Relaxed structures from a DFT study of Sb on Ge's site at the 90° Shockley partial in Ge (Fd-3m)

They can include metastable forms and reference structures, such as a clean host or a free molecule. Learned potentials proposed many of the starting structures, and made any amorphous part.

The defect in the dipole's cell (Ge575Sb, charge +1), relaxed in r2SCAN:
576
Lattice="19.6666 -19.7399 -0.006 21.9507 19.7399 -0.0039 0 0 16.0607" pbc="T T T"
Ge 17.188 -13.555 0.049
Ge 24.105 -13.558 0.039
Ge 19.5 -12.735 0.038
Ge 26.372 -12.69 0.027
Ge 12.457 -10.275 0.036
Ge 19.463 -10.273 -0.007
Ge 14.796 -9.445 -0.001
Ge 32.081 6.06 0.044
Ge 34.414 6.96 0.05
Ge 27.412 9.47 -0.005
Ge 29.753 10.298 0.032
Ge 15.841 12.695 0.029
Ge 22.712 12.748 0.039
Ge 18.106 13.567 0.041
Ge 25.022 13.571 0.049
Ge 21.937 -16.854 0.101
Ge 17.295 -16.016 0.093
Ge 7.798 -6.939 0.057
Ge 10.13 -6.037 0.051
Ge 10.118 -3.515 0.073
Ge 33.189 -3.041 0.101
Ge 5.275 -2.866 0.116
Ge 36.939 2.881 0.106
Ge 9.038 3.029 0.116
Ge 32.098 3.537 0.062
Ge 4.54 3.729 0.101
Ge 18.007 16.02 0.096
Ge 24.919 16.031 0.095
Ge 20.275 16.866 0.104
Ge 39.629 -0.413 0.196
Ge 2.585 0.425 0.204
Ge 4.939 -0.407 0.27
Ge 37.274 0.421 0.261
Ge 32.795 -0.653 0.506
Ge 9.484 0.652 0.549
Ge 30.408 -0.747 1.326
Ge 11.859 0.668 1.492
Ge 25.723 0.438 1.733
Ge 16.44 -0.414 1.762
Ge 23.369 -0.406 1.816
Ge 18.8 0.415 1.824
Ge 29.776 -10.227 1.934
Ge 32.092 -7.096 1.928
Ge 25.226 -6.991 1.936
Ge 20.661 -6.164 1.94
Ge 27.53 -6.192 1.913
Ge 27.581 -3.751 1.863
Ge 20.766 -3.702 1.897
Ge 13.726 -3.626 1.898
Ge 29.908 -3.087 1.852
Ge 16.129 -2.863 1.891
Ge 23.098 -2.86 1.882
Ge 19.094 2.867 1.887
Ge 26.067 2.885 1.893
Ge 12.305 3.049 1.863
Ge 21.426 3.712 1.897
Ge 28.467 3.672 1.872
Ge 14.618 3.754 1.876
Ge 14.678 6.192 1.917
Ge 21.54 6.174 1.941
Ge 28.542 6.154 1.949
Ge 16.978 6.997 1.94
Ge 10.12 7.099 1.935
Ge 12.434 10.23 1.939
Ge 22.957 -12.731 2.04
Ge 15.972 -10.267 2.011
Ge 22.917 -10.276 1.993
Ge 18.302 -9.453 1.996
Ge 11.291 -9.414 2.044
Ge 25.208 -9.436 1.979
Ge 18.331 -6.988 1.951
Ge 11.303 -6.905 2.046
Ge 34.364 -6.255 2.039
Ge 13.662 -6.111 1.959
Ge 7.85 6.256 2.047
Ge 30.908 6.933 2.037
Ge 23.869 7.003 1.95
Ge 17.001 9.441 1.982
Ge 30.921 9.443 2.041
Ge 23.906 9.468 1.996
Ge 19.291 10.285 1.995
Ge 26.235 10.287 2.009
Ge 19.255 12.741 2.042
Ge 18.483 -16.846 2.109
Ge 20.774 -16.016 2.1
Ge 13.675 -13.578 2.067
Ge 20.664 -13.56 2.052
Ge 16.001 -12.74 2.051
Ge 6.586 -6.141 2.07
Ge 34.31 -3.825 2.104
Ge 6.506 -3.666 2.11
Ge 36.528 -2.887 2.111
Ge 8.824 -2.766 2.12
Ge 33.393 2.787 2.104
Ge 5.687 2.897 2.12
Ge 35.714 3.687 2.1
Ge 7.909 3.825 2.111
Ge 26.212 12.759 2.05
Ge 21.546 13.572 2.053
Ge 21.439 16.029 2.103
Ge 23.729 16.86 2.111
Ge 1.472 -0.417 2.205
Ge 40.742 0.431 2.196
Ge 36.169 -0.435 2.296
Ge 6.048 0.446 2.301
Ge 8.428 -0.323 2.487
Ge 33.787 0.344 2.469
Sb 29.263 0.327 3.538
Ge 12.924 -0.31 3.574
Ge 15.322 0.426 3.745
Ge 26.7 -0.467 3.758
Ge 19.916 -0.419 3.838
Ge 22.266 0.432 3.838
Ge 28.63 -9.447 3.944
Ge 28.632 -7.028 3.926
Ge 30.949 -6.332 3.924
Ge 24.106 -6.163 3.941
Ge 30.963 -3.929 3.898
Ge 17.277 -3.697 3.905
Ge 24.19 -3.707 3.898
Ge 19.637 -2.874 3.901
Ge 26.514 -2.916 3.875
Ge 12.556 -2.759 3.898
Ge 15.667 2.871 3.875
Ge 22.556 2.886 3.902
Ge 29.677 2.946 3.908
Ge 17.985 3.697 3.898
Ge 24.913 3.718 3.904
Ge 11.256 3.932 3.895
Ge 18.09 6.156 3.942
Ge 11.261 6.333 3.931
Ge 13.577 7.032 3.929
Ge 13.581 9.451 3.949
Ge 26.372 -12.69 4.043
Ge 19.461 -10.275 4.009
Ge 26.339 -10.256 3.992
Ge 21.772 -9.451 3.996
Ge 14.799 -9.442 4.015
Ge 14.824 -6.959 3.972
Ge 21.796 -6.993 3.953
Ge 17.178 -6.163 3.954
Ge 25.026 6.184 3.954
Ge 20.4 6.997 3.953
Ge 27.379 6.984 3.969
Ge 20.434 9.457 3.997
Ge 27.412 9.468 4.013
Ge 15.871 10.261 3.995
Ge 22.744 10.287 4.009
Ge 29.753 10.298 4.048
Ge 15.841 12.694 4.047
Ge 21.937 -16.854 4.117
Ge 17.295 -16.016 4.109
Ge 17.188 -13.556 4.065
Ge 24.105 -13.558 4.055
Ge 19.499 -12.736 4.053
Ge 12.459 -10.269 4.051
Ge 7.799 -6.938 4.072
Ge 10.131 -6.036 4.066
Ge 10.117 -3.514 4.088
Ge 33.182 -3.027 4.124
Ge 5.275 -2.866 4.132
Ge 36.939 2.882 4.124
Ge 9.038 3.029 4.131
Ge 32.142 3.565 4.088
Ge 4.54 3.73 4.117
Ge 32.087 6.083 4.063
Ge 34.422 6.97 4.066
Ge 22.712 12.748 4.054
Ge 18.106 13.567 4.056
Ge 25.023 13.571 4.064
Ge 18.007 16.02 4.115
Ge 24.919 16.031 4.11
Ge 20.275 16.866 4.119
Ge 39.631 -0.412 4.21
Ge 2.584 0.425 4.218
Ge 4.939 -0.407 4.285
Ge 37.277 0.422 4.278
Ge 32.765 -0.645 4.56
Ge 9.484 0.652 4.564
Ge 11.859 0.668 5.507
Ge 30.428 -0.693 5.62
Ge 16.44 -0.414 5.778
Ge 23.366 -0.408 5.846
Ge 18.799 0.415 5.841
Ge 25.717 0.439 5.818
Ge 29.776 -10.227 5.95
Ge 32.092 -7.095 5.945
Ge 27.528 -6.194 5.931
Ge 27.58 -3.754 5.9
Ge 20.765 -3.702 5.914
Ge 13.726 -3.627 5.914
Ge 29.899 -3.07 5.883
Ge 16.129 -2.863 5.907
Ge 23.098 -2.862 5.906
Ge 19.094 2.866 5.903
Ge 26.063 2.887 5.904
Ge 12.305 3.049 5.878
Ge 21.426 3.713 5.915
Ge 28.462 3.672 5.946
Ge 14.618 3.754 5.891
Ge 14.678 6.192 5.932
Ge 15.973 -10.267 6.027
Ge 22.916 -10.277 6.009
Ge 18.302 -9.453 6.012
Ge 25.208 -9.437 5.996
Ge 18.331 -6.988 5.967
Ge 25.225 -6.992 5.955
Ge 20.661 -6.164 5.957
Ge 13.662 -6.111 5.975
Ge 21.54 6.174 5.956
Ge 28.542 6.154 5.98
Ge 16.978 6.997 5.955
Ge 23.869 7.003 5.968
Ge 10.12 7.099 5.95
Ge 17.001 9.441 5.998
Ge 23.906 9.468 6.012
Ge 12.434 10.231 5.954
Ge 19.291 10.285 6.01
Ge 26.235 10.287 6.026
Ge 18.483 -16.846 6.125
Ge 20.774 -16.016 6.116
Ge 13.676 -13.577 6.085
Ge 20.664 -13.56 6.067
Ge 16.002 -12.74 6.067
Ge 22.957 -12.732 6.056
Ge 11.291 -9.414 6.061
Ge 11.303 -6.906 6.062
Ge 34.363 -6.252 6.054
Ge 6.586 -6.141 6.085
Ge 34.306 -3.82 6.123
Ge 6.506 -3.666 6.125
Ge 36.527 -2.887 6.127
Ge 8.825 -2.765 6.136
Ge 33.399 2.786 6.142
Ge 5.687 2.897 6.135
Ge 35.716 3.688 6.119
Ge 7.909 3.825 6.127
Ge 7.849 6.256 6.062
Ge 30.908 6.934 6.062
Ge 30.92 9.443 6.058
Ge 19.255 12.74 6.058
Ge 26.212 12.759 6.066
Ge 21.547 13.572 6.068
Ge 21.44 16.029 6.118
Ge 23.73 16.86 6.126
Ge 1.473 -0.417 6.22
Ge 40.742 0.43 6.211
Ge 36.177 -0.434 6.311
Ge 6.048 0.446 6.316
Ge 8.428 -0.323 6.501
Ge 33.801 0.343 6.5
Ge 12.924 -0.31 7.589
Ge 29.261 0.337 7.62
Ge 26.868 -0.421 7.771
Ge 15.322 0.425 7.761
Ge 28.631 -7.031 7.944
Ge 30.948 -6.337 7.942
Ge 30.956 -3.937 7.916
Ge 17.276 -3.698 7.921
Ge 24.211 -3.691 7.916
Ge 19.636 -2.874 7.919
Ge 26.529 -2.866 7.895
Ge 12.556 -2.76 7.913
Ge 19.913 -0.419 7.856
Ge 22.261 0.432 7.862
Ge 29.656 2.784 7.92
Ge 15.667 2.871 7.89
Ge 22.558 2.886 7.917
Ge 17.985 3.697 7.914
Ge 24.919 3.716 7.925
Ge 11.256 3.932 7.911
Ge 11.261 6.333 7.946
Ge 13.577 7.033 7.944
Ge 19.463 -10.273 8.024
Ge 26.338 -10.257 8.008
Ge 14.796 -9.445 8.03
Ge 21.774 -9.447 8.011
Ge 28.629 -9.449 7.96
Ge 14.823 -6.961 7.987
Ge 21.802 -6.987 7.969
Ge 17.177 -6.164 7.97
Ge 24.113 -6.15 7.957
Ge 18.091 6.155 7.957
Ge 25.026 6.182 7.97
Ge 20.4 6.997 7.969
Ge 27.377 6.988 7.993
Ge 13.58 9.451 7.964
Ge 20.434 9.457 8.012
Ge 27.412 9.47 8.031
Ge 15.87 10.262 8.01
Ge 22.744 10.286 8.025
Ge 21.937 -16.854 8.132
Ge 17.296 -16.016 8.125
Ge 17.188 -13.555 8.081
Ge 24.105 -13.558 8.07
Ge 19.5 -12.734 8.069
Ge 26.372 -12.691 8.058
Ge 12.456 -10.275 8.067
Ge 7.798 -6.939 8.088
Ge 10.13 -6.037 8.082
Ge 10.117 -3.514 8.104
Ge 33.172 -3.021 8.139
Ge 5.275 -2.866 8.147
Ge 36.941 2.881 8.141
Ge 9.038 3.029 8.146
Ge 32.097 3.538 8.103
Ge 4.54 3.729 8.132
Ge 32.081 6.06 8.08
Ge 34.414 6.961 8.082
Ge 29.752 10.298 8.065
Ge 15.841 12.696 8.062
Ge 22.712 12.748 8.069
Ge 18.106 13.567 8.071
Ge 25.023 13.571 8.08
Ge 18.008 16.02 8.129
Ge 24.92 16.031 8.126
Ge 20.276 16.866 8.135
Ge 39.632 -0.412 8.227
Ge 2.585 0.425 8.233
Ge 4.94 -0.407 8.3
Ge 37.28 0.422 8.296
Ge 32.727 -0.641 8.568
Ge 9.483 0.652 8.58
Ge 30.351 -0.661 9.525
Ge 11.858 0.668 9.522
Ge 16.439 -0.414 9.794
Ge 25.75 0.429 9.8
Ge 27.528 -6.187 9.945
Ge 20.77 -3.7 9.929
Ge 27.588 -3.748 9.907
Ge 13.726 -3.627 9.929
Ge 29.901 -3.042 9.89
Ge 16.128 -2.863 9.922
Ge 23.102 -2.857 9.919
Ge 23.391 -0.405 9.855
Ge 18.798 0.415 9.858
Ge 19.095 2.867 9.918
Ge 26.072 2.877 9.922
Ge 12.305 3.048 9.893
Ge 28.474 3.646 9.933
Ge 21.427 3.712 9.93
Ge 14.618 3.754 9.906
Ge 14.678 6.192 9.947
Ge 15.972 -10.268 10.042
Ge 22.917 -10.275 10.024
Ge 29.776 -10.228 9.965
Ge 18.302 -9.452 10.027
Ge 25.208 -9.435 10.01
Ge 32.092 -7.097 9.961
Ge 18.333 -6.988 9.983
Ge 25.228 -6.99 9.969
Ge 20.663 -6.162 9.972
Ge 13.662 -6.112 9.99
Ge 28.545 6.132 9.988
Ge 21.54 6.174 9.972
Ge 16.978 6.996 9.97
Ge 23.869 7.002 9.984
Ge 10.12 7.098 9.966
Ge 17.002 9.44 10.012
Ge 23.906 9.468 10.027
Ge 12.434 10.229 9.97
Ge 19.291 10.285 10.025
Ge 26.234 10.288 10.043
Ge 18.485 -16.846 10.141
Ge 20.775 -16.016 10.131
Ge 13.674 -13.581 10.099
Ge 20.665 -13.56 10.083
Ge 15.999 -12.741 10.082
Ge 22.957 -12.731 10.071
Ge 11.289 -9.417 10.075
Ge 11.303 -6.908 10.077
Ge 34.362 -6.25 10.068
Ge 6.586 -6.141 10.101
Ge 34.304 -3.818 10.132
Ge 6.506 -3.667 10.141
Ge 36.525 -2.887 10.14
Ge 33.389 2.78 10.146
Ge 35.708 3.684 10.132
Ge 7.909 3.825 10.142
Ge 7.849 6.256 10.077
Ge 30.905 6.928 10.074
Ge 30.92 9.438 10.073
Ge 19.255 12.74 10.072
Ge 26.211 12.76 10.082
Ge 21.547 13.572 10.083
Ge 21.441 16.028 10.133
Ge 23.73 16.86 10.141
Ge 8.824 -2.766 10.151
Ge 1.474 -0.416 10.235
Ge 40.745 0.431 10.226
Ge 5.687 2.897 10.15
Ge 36.167 -0.435 10.323
Ge 6.048 0.445 10.332
Ge 8.428 -0.324 10.517
Ge 33.786 0.337 10.502
Ge 12.923 -0.311 11.604
Ge 29.273 0.325 11.594
Ge 26.876 -0.417 11.776
Ge 15.32 0.426 11.775
Ge 30.954 -3.927 11.919
Ge 17.278 -3.698 11.935
Ge 24.216 -3.689 11.928
Ge 19.637 -2.873 11.932
Ge 26.534 -2.862 11.903
Ge 12.556 -2.76 11.928
Ge 19.92 -0.419 11.869
Ge 22.272 0.43 11.868
Ge 29.652 2.774 11.926
Ge 15.667 2.871 11.905
Ge 22.561 2.884 11.932
Ge 17.985 3.698 11.929
Ge 24.921 3.712 11.935
Ge 11.256 3.931 11.926
Ge 19.464 -10.273 12.039
Ge 26.339 -10.256 12.022
Ge 14.796 -9.446 12.045
Ge 21.775 -9.446 12.026
Ge 28.629 -9.447 11.974
Ge 14.823 -6.962 12.002
Ge 21.804 -6.986 11.984
Ge 28.632 -7.029 11.956
Ge 30.947 -6.329 11.954
Ge 17.177 -6.164 11.985
Ge 24.114 -6.147 11.971
Ge 18.09 6.156 11.973
Ge 25.028 6.178 11.984
Ge 11.262 6.332 11.961
Ge 13.577 7.031 11.959
Ge 20.399 6.997 11.984
Ge 27.381 6.979 12
Ge 13.582 9.448 11.978
Ge 20.433 9.457 12.027
Ge 27.413 9.463 12.044
Ge 15.871 10.26 12.024
Ge 22.743 10.286 12.04
Ge 21.938 -16.854 12.147
Ge 17.295 -16.015 12.139
Ge 17.188 -13.555 12.095
Ge 24.105 -13.558 12.085
Ge 19.5 -12.734 12.084
Ge 26.372 -12.69 12.073
Ge 12.456 -10.277 12.081
Ge 7.798 -6.94 12.103
Ge 10.13 -6.038 12.097
Ge 10.117 -3.515 12.119
Ge 32.092 3.533 12.111
Ge 4.54 3.73 12.147
Ge 32.08 6.056 12.092
Ge 34.412 6.959 12.096
Ge 29.752 10.296 12.079
Ge 15.842 12.693 12.073
Ge 22.711 12.748 12.085
Ge 18.107 13.567 12.085
Ge 25.022 13.572 12.095
Ge 18.009 16.019 12.141
Ge 24.919 16.032 12.141
Ge 20.277 16.866 12.148
Ge 33.173 -3.023 12.151
Ge 5.275 -2.866 12.162
Ge 39.633 -0.412 12.239
Ge 2.585 0.425 12.25
Ge 36.94 2.881 12.153
Ge 9.037 3.029 12.161
Ge 4.939 -0.407 12.316
Ge 37.281 0.422 12.303
Ge 32.73 -0.643 12.575
Ge 9.483 0.652 12.595
Ge 30.352 -0.662 13.511
Ge 11.858 0.668 13.537
Ge 16.439 -0.414 13.807
Ge 25.752 0.428 13.805
Ge 20.77 -3.7 13.943
Ge 27.589 -3.748 13.916
Ge 13.726 -3.627 13.944
Ge 29.902 -3.041 13.9
Ge 16.128 -2.863 13.936
Ge 23.102 -2.857 13.93
Ge 23.392 -0.405 13.868
Ge 18.798 0.416 13.868
Ge 19.095 2.867 13.932
Ge 26.074 2.876 13.934
Ge 12.305 3.048 13.908
Ge 28.476 3.645 13.939
Ge 21.428 3.712 13.942
Ge 14.618 3.754 13.921
Ge 22.917 -10.275 14.039
Ge 29.776 -10.228 13.979
Ge 18.302 -9.452 14.041
Ge 25.209 -9.434 14.025
Ge 32.094 -7.1 13.968
Ge 18.333 -6.987 13.997
Ge 25.228 -6.989 13.983
Ge 20.663 -6.162 13.986
Ge 27.529 -6.187 13.958
Ge 13.662 -6.112 14.005
Ge 28.546 6.131 14.001
Ge 14.678 6.192 13.963
Ge 21.54 6.174 13.986
Ge 16.978 6.997 13.986
Ge 23.87 7.002 13.996
Ge 10.12 7.098 13.98
Ge 17.001 9.441 14.028
Ge 23.906 9.467 14.042
Ge 12.435 10.227 13.982
Ge 19.291 10.285 14.04
Ge 20.774 -16.016 14.146
Ge 13.675 -13.58 14.112
Ge 20.664 -13.56 14.097
Ge 16 -12.741 14.096
Ge 22.957 -12.73 14.086
Ge 15.972 -10.268 14.057
Ge 11.289 -9.418 14.09
Ge 11.303 -6.908 14.092
Ge 34.365 -6.256 14.08
Ge 6.586 -6.141 14.115
Ge 34.311 -3.826 14.138
Ge 35.71 3.685 14.145
Ge 7.849 6.256 14.092
Ge 30.905 6.927 14.085
Ge 30.92 9.438 14.087
Ge 26.234 10.288 14.054
Ge 19.254 12.741 14.087
Ge 26.211 12.76 14.095
Ge 21.546 13.572 14.099
Ge 21.439 16.029 14.148
Ge 18.484 -16.846 14.155
Ge 6.506 -3.667 14.156
Ge 36.529 -2.888 14.152
Ge 8.824 -2.766 14.166
Ge 40.741 0.431 14.242
Ge 33.391 2.785 14.154
Ge 5.687 2.897 14.166
Ge 7.909 3.825 14.157
Ge 23.729 16.86 14.157
Ge 1.472 -0.416 14.251
Ge 36.176 -0.435 14.332
Ge 6.048 0.446 14.347
Ge 8.428 -0.324 14.532
Ge 33.803 0.343 14.493
Ge 12.924 -0.31 15.62
Ge 29.264 0.339 15.57
Ge 26.872 -0.422 15.784
Ge 15.322 0.426 15.79
Ge 30.966 -3.941 15.92
Ge 17.276 -3.698 15.95
Ge 24.212 -3.69 15.941
Ge 19.636 -2.873 15.945
Ge 26.531 -2.866 15.911
Ge 12.556 -2.76 15.943
Ge 19.913 -0.419 15.881
Ge 22.262 0.432 15.874
Ge 29.66 2.782 15.936
Ge 15.667 2.871 15.92
Ge 22.56 2.885 15.947
Ge 17.985 3.697 15.943
Ge 24.921 3.714 15.945
Ge 11.256 3.932 15.941
Ge 26.339 -10.257 16.037
Ge 21.775 -9.447 16.041
Ge 28.63 -9.448 15.989
Ge 14.823 -6.961 16.017
Ge 21.803 -6.987 15.998
Ge 28.632 -7.029 15.968
Ge 30.952 -6.341 15.964
Ge 17.177 -6.164 15.999
Ge 24.114 -6.149 15.985
Ge 18.09 6.156 15.988
Ge 25.026 6.181 15.999
Ge 11.261 6.333 15.976
Ge 13.577 7.033 15.975
Ge 20.4 6.997 15.998
Ge 27.377 6.988 16.006
Ge 13.581 9.451 15.994
Ge 20.434 9.457 16.042
Ge 15.87 10.261 16.04
Ge 22.744 10.287 16.054
